compound, symmetry, system, theory, remark, total magnetization of the cell [μ_B], max. atomic spin moment ms [μ_B]
rhombohedral In6ReO12, R-3, "neutral oxygen self-interstitial (O_i), 38-atom cell", r2SCAN+rVV10, -, 0.000, 0.000
BaMo2F8, Immm, "neutral F vacancy (site 1 of 3), 33-atom cell", mBEEF, not the ground state, 19, 2.842
rhombohedral Ga2Al2NP3, R3m, "neutral aluminum on the phosphorus site (Al_P) (next to 3 Al and 1 Ga), 32-atom cell", SCAN+rVV10, "doubtful: the moment doesn't fit the electron count, so bands are partly filled on this k-mesh", 0.657, 0.062
4H-SiC, -, "manganese on the silicon site (Mn_Si) (site 2 of 2), 1 in 16", HSE06, -, 3, 3.359
tetragonal Cu2HgO4, I4_1/amd, "neutral mercury on the copper site (Hg_Cu), 28-atom cell", PBEsol, "doubtful: the moment doesn't fit the electron count, so bands are partly filled on this k-mesh", 0.887, 0.189
Mg5ZnO6, P-3m1, "In substituting for Zn, 1 in 4", r2SCAN, doubtful, 0.125, 0.019
chalcopyrite MgSiAs2, -, "niobium on the magnesium site (Nb_Mg), 1 in 16", HSE06, -, 1, 0.716
Ba2In2O5, Pmm2, "neutral Ba vacancy, 36-atom cell", r2SCAN+D4, "doubtful: the moment doesn't fit the electron count, so bands are partly filled on this k-mesh", 1.556, 0.276
orthorhombic Ag3AsS4, Pmn2_1, "rhenium on the arsenic site (Re_As), 1 in 4", AK13, -, 2.002, 1.389
triclinic Cr9Li2Si16, P1, far pair, r2SCAN+rVV10, -, 6, 0.932
monoclinic KTaO3, C2/m, "titanium on the tantalum site (Ti_Ta) (5-fold site), 12.5% Ti", TM, -, 1, 0.213
TiGeO4, Pmmm, "N substituting for O (next to 3 Ge), 3.12% N", PBEsol, -, 1, 0.670